## In₂AlAsSb₂ in #156
GGA-PBEsol results
length of lattice vector a: 4.420 Å
lattice parameter c: 21.66 Å

## Pt₂Si₃ in #194, Ni_Si center (4-fold site), substitution level 1/18
r²SCAN results
length of lattice vector a: 3.856 Å
lattice parameter c: 12.28 Å
average bond length at the dopant site (4 nearest neighbors): 2.388 Å
relative change in mean atomic volume: -0.564 %